First-principles data

| formula | symmetry | system | method | remark | result |
|---|---|---|---|---|---|
| zincblende ZnS | F4̄3m | zinc vacancy defect, spin magnetic moments of 1 and 0 μB in charge states -1 and -2, respectively | r²SCAN | one charge is never the lowest (negative U); less sure for a partly filled level | ΔQ (-1/-2) 1.13 amu^½ Å; largest shift in atomic position between the relaxed -1 and -2 charge states 0.05 Å |
| GaN(0001) with 75% of a monolayer of Cl, counted per top Ga atom | - | one impact of a neutral 25 eV Ar atom, along the surface normal, aimed 0.1 Å off the outermost atom (Cl), line of flight 0.13 Å from Cl located 2.1 Å above the top and 0.40 Å from Ga at the top, substrate at 0 K, depths positive below the host's highest atom, negative above | r2SCAN molecular dynamics | the total energy wasn't well conserved; one trajectory, not a mean | ΔE_pot at 60.6 fs 10.48 eV; ΔE_pot at 79.4 fs 12.21 eV; ΔE_pot at 98.4 fs 12.72 eV; ΔE_pot at 118 fs 16.18 eV; ΔE_pot at 160.1 fs 12.72 eV; ΔE_pot at 494.4 fs 8.19 eV |